Formula; Space group; Case; Functional; Remark; ¹⁷⁷Hf isotropic hyperfine parameter a_iso [MHz]; b(¹⁷⁷Hf) in A∥ = a + 2b [MHz]
monoclinic HfO2; -; H-H pair (H_i–H_i), charge -1, spin 1/2, about Ci symmetry, nucleus: Hf with 7 O at 2.05 to 2.25 Å, 4.62 Å from the atom with the most spin, mean of 2 alike; PBEsol on HSE06 geometries; "hardly checked against measurements for such a metal; this charge is never the stable one; the orbital term is left out, and may be large; the isotropic part lacks core polarization"; 11.5; -0.35
HfSiO4; I41/amd; vacancy of Hf next to a vacancy of O, charge -3, spin 1/2, about Cs symmetry, nucleus: Hf with 7 O at 1.97 to 2.28 Å, 3.11 Å from the atom with the most spin; DD-PBE0 on HSE06 geometries; the isotropic part lacks core polarization; 3.72; 2.40
ordered Hf0.5Zr0.5O2; Pc; Zr vacancy defect (v_Zr), polar orthorhombic phase, Hf and Zr in alternate (001) planes, charge -3, spin 1/2, about C1 symmetry, nucleus: Hf with 7 O at 2.01 to 2.28 Å, 2.12 Å from the atom with the most spin; DD-PBE0 on HSE06 geometries; "this charge is never the stable one; the isotropic part lacks core polarization"; -22.0; -0.68